First-principles data

Within DFT-r2SCAN, P-substituted ZnO (P63mc, Zn-site dopant fraction 2.78%, dopant concentration 1.2×10²¹ cm⁻³) (periodic array of neutral dopants, at the undoped r2SCAN lattice, site symmetry m) (remark: not checked against measurements; another form is close in energy, and other methods may prefer it) is found to have a mean bond distance between the phosphorus atom and its first neighbours of 1.987 angstrom, a min. NN distance of P of 1.651 angstrom, a maximum nearest-neighbor (NN) distance d_max of P of 2.984 angstrom, a shift of P away from its nominal lattice site of 0.09 angstrom, an average nearest-neighbor distance of the replaced atom in the undoped crystal of 1.973 angstrom and a mean stress-free linear lattice strain of 0.194 %.